h-BN (P63/mmc), B on N's site next to C on N's site, at the measured lattice, charge 0, spin 1/2, about C1 symmetry, nucleus: B with 2 N at 1.44 to 1.48 Å and 1 B at 1.76 Å, 1.76 Å from the atom with the most spin; hybrid DFT (HSE06) (remark: in a test radical the isotropic part was over 25% off the all-electron value); principal ¹¹B hyperfine value (smallest in size): 26.4 MHz; principal ¹¹B hyperfine value (middle in size): 29.1 MHz; principal ¹¹B hyperfine value (largest in size): 55.6 MHz; core-polarization part of the isotropic ¹¹B hyperfine coupling: -6.41 MHz